First-principles data

formula & symmetry & system & method & remark & result \\
\hline
HfNbSi$_{4}$ & Amm2, no. 38 & - & PET-MAD-S 1.6 (machine-learned potential) & without LO-TO splitting & highest optical phonon frequency at Γ 450 cm^-1 \\
Rb$_{2}$MnSe$_{2}$ & Ibam, no. 72 & - & DFT-PBE & - & maximum spin magnetic moment on a single atom 4.136 Bohr magnetons \\
Ta$_{2}$V$_{3}$C$_{5}$ & P$\bar{6}$m2, no. 187 & - & DFT-PBEsol & - & cell volume per atom 10.0 Å³/atom \\
MgCu$_{7}$O$_{8}$ & Pm, no. 6 & - & DFT-PBEsol & - & average distance from the Cu site to its 4 nearest neighbors 1.934 Å \\
SnGeO2 & Cmc21 & - & DFT (LDA) & - & calculated energy gap 1.44 eV \\
In$_{2}$PAs & P$\bar{4}$m2, no. 115 & (110) biaxial strain, ε = +1% & GFN1-xTB (tight binding) & - & cell volume per atom 27.4 Å³/atom \\
Hg1 Pb4 Sn1 Te6 & P-3m1, No. 164 & - & MACE-MPA-0 (machine-learned potential) & - & enthalpy of formation -0.34 eV/atom \\
BiAs$_{3}$Se$_{2}$Te$_{4}$ & Imm2, no. 44 & in the unit cell of BiSb$_{3}$Se$_{2}$Te$_{4}$ & DFT-PBEsol & - & electronic DOS in a window of about ±0.2 eV centered on the Fermi energy 0.537 states/eV per atom \\